First-principles data

1. LaLuY2O6 (Pm): PBEsol (remark: doubtful) hole mass (harmonic mean over directions) 1.069 m_e
2. ordered Na0.5Li0.5Si2N3 (Cm): PBEsol hole mass (harmonic mean over directions) 2.320 m_e, energy of mixing from NaSi2N3 and LiSi2N3 in the Cmc21 structure 12.30 meV/atom
3. ordered K0.5Rb1.5Pd3Te4 (C2): WC hole mass (harmonic mean over directions) 0.746 m_e
4. ScGa2AlO6 (R3): PBE hole mass (harmonic mean over directions) 1.809 m_e
5. AlGa3SbAs3 (R3m): PBEsol (remark: doubtful: the gap is so narrow that the bands may be inverted) hole mass (harmonic mean over directions) 0.071 m_e
6. TiBrCl (P4/nmm): PBEsol hole mass (harmonic mean over directions) 2.174 m_e, largest spin moment on one atom 1.626 μB
7. HfSSe (P3m1), 2D sheet, 2-layer slab: r2SCAN hole mass (harmonic mean over directions) 0.227 m_e
8. AsI3 (R-3): PBE+D3(BJ) (remark: doubtful) hole mass (harmonic mean over directions) 0.991 m_e, Poisson's ratio (Hill average) 0.231